Calculated properties

crystal, space group, case, theory, result, measured
Fe₇As, "Im3̄m, no. 229", transition: Curie, r2SCAN linear response, θ_CW (linear response) 2453 K; linear-response magnon bandwidth W 990 meV; magnon stiffness (linear response) 449 meV Å², -
RbCoI3, Pm-3m, -, r2SCAN linear response, θ_CW (linear response) -187 K, -
Fe₂O₃, "Cmc2₁, no. 36", transition: Néel, r2SCAN+U linear response, θ_CW (linear response) -1485 K, "Fe2O3 (hematite, R-3c): Curie-Weiss temperature = -2000 K"
WBO₄, "I4₁/amd, no. 141", transition: Néel, r2SCAN linear response, θ_CW (linear response) -292 K; linear-response magnon bandwidth W 160 meV; magnon velocity v_m calculated by the linear-response method 45.1 km s⁻¹, -
CoMn₂O₄, "I4₁/amd, no. 141", transition: Néel, r2SCAN linear response, θ_CW (linear response) -501 K, -
RbCoF₄, "P2₁/c, no. 14", transition: Néel, r2SCAN linear response, θ_CW (linear response) -354 K; linear-response magnon bandwidth W 52 meV; magnon velocity v_m calculated by the linear-response method 21.2 km s⁻¹, -
MnFeBeB, "Pmc2₁, no. 26", transition: Curie, PBE linear response, θ_CW (linear response) 1608 K; linear-response magnon bandwidth W 710 meV, -
Cs2AgMoCl6, Fm-3m, -, r2SCAN linear response, θ_CW (linear response) -19 K, -
Rb₇Pd₆PtF₂₁, "R3̄, no. 148", -, r2SCAN linear response, θ_CW (linear response) -995 K, -
Mn2Co3NiGe2, I-42d, transition: Curie, PBE linear response, θ_CW (linear response) 859 K; linear-response magnon bandwidth W 650 meV, -
KCr₃O₈, "C2/m, no. 12", transition: Néel, r2SCAN linear response, θ_CW (linear response) -32 K, -
NiSeS, "P2₁3, no. 198", -, r2SCAN linear response, θ_CW (linear response) -456 K, -
FePS₄, "P4̄2m, no. 111", -, r2SCAN linear response, θ_CW (linear response) -371 K, -
V5O6, C2/m, -, r2SCAN linear response, θ_CW (linear response) -1015 K, -
Fe₃CrO₆, "C2/m, no. 12", transition: Curie, r2SCAN linear response, θ_CW (linear response) -1401 K, -
Mn₈Al₉Si₇, "P4mm, no. 99", transition: Curie, r2SCAN linear response, θ_CW (linear response) 39 K, -